According to LDA, GeLa2Ru2Si (space group Imma) (remark: doubtful: it includes the strain energy of another functional's geometry) has an energy of mixing from LaRuGe and LaRuSi in the P4/nmm structure of -0.587 meV/atom.